| Compound | Space group | Case | Functional | Remark | Magnetic moment [μB per atom] | experiment |
|---|---|---|---|---|---|---|
| B2 CoFe | Pm-3m | - | r2SCAN | - | 2.4 | saturation moment per atom 2.4 μB (nearly complete atomic order) |
| h-YFO | P63/mmc, No. 194 | (0001)-plane biaxial strain: +4.5% | LDA | not the ground state | 0.7 | - |